Calculated properties

When hydrogen transfer to the surface (Si2H6* → SiH3SiH2* + H*) on Si-terminated C54-TiSi2(111) with an initial Br adatom density of 8.8 nm⁻² (lateral cell area: 1.36 nm²) is calculated with rev-vdW-DF2 (remark: the layer has a lower arrangement that the search missed; the surface itself rearranges; the search may have missed a lower arrangement of the layer; may include a further rebuilding of the surface; the layer is metastable), the Si-H distance in the transition state (breaking bond) is 1.93 Å, the magnitude of the transition state's imaginary frequency (rigid slab) is 880 cm-1, the net Bader charge on the adsorbate in the transition state is -0.30 e and the zero-point correction to the forward barrier is -0.06 eV.
When the reaction SiH2OCH(CH2N(CH3)2)(CH3)* → SiHOCH(CH2N(CH3)2)(CH3)* + H* on Ni/Si-terminated NiSi(010) (axes b < a < c) is calculated with rev-vdW-DF2 (remark: further bonds break past the saddle), the Si-H distance in the transition state (breaking bond) is 2.33 Å, the magnitude of the transition state's imaginary frequency (rigid slab) is 357 cm-1, the net Bader charge on the adsorbate in the transition state is -0.39 e and the zero-point correction to the forward barrier is -0.05 eV.
When SiH2F* → SiHF* + H* on Ru(0001) is calculated with rev-vdW-DF2, the Si-H distance in the transition state (breaking bond) is 2.19 Å, the magnitude of the transition state's imaginary frequency (rigid slab) is 283 cm-1 and the net Bader charge on the adsorbate in the transition state is 0.20 e.
When the reaction SiH3N(CH3)2* → SiH2N(CH3)2* + H* on Si-terminated hexagonal MoSi2(10-11) is calculated with rev-vdW-DF2, the Si-H distance in the transition state (breaking bond) is 1.56 Å, the magnitude of the transition state's imaginary frequency (rigid slab) is 117 cm-1, the net Bader charge on the adsorbate in the transition state is -0.26 e and the zero-point correction to the forward barrier is -0.03 eV.